Computed values

compound, symmetry, case, functional, remark, total spin magnetic moment of the cell [μ_B], maximum local spin moment [μ_B]
Be1 S3 Te2 Zn4, "R3m, no. 160", "Ag-for-Zn substitution (Ag_Zn) (site 3 of 4), 6.25% Ag", r2SCANh, "doubtful: a missing or small moment may come from starting with too little spin, or none", 0.000, 0.000
As3 Ga5 Se3, "Pmm2, no. 25", "Ge-for-As substitution (Ge_As) (site 1 of 2), 1 in 12", HSE, doubtful, 0.000, 0.000
spinel ZnGa2O4, Fd-3m, "Rh substituting for Zn, 25% Rh", r2SCAN+rVV10, -, 3, 2.317
mullite-type Bi2Fe4O9, -, "Cl-for-O substitution (Cl_O) (site 1 of 4), 1 in 18", DFT-LDA, "not the ground state; doubtful: the moment doesn't fit the electron count, so bands are partly filled on this k-mesh", 38.89, 4.106